Simulation summary

Calculations on K3YI6 in R-3 with rMS-RPBEl (remark: doubtful) yield a CBM effective mass of 3.98 m_0.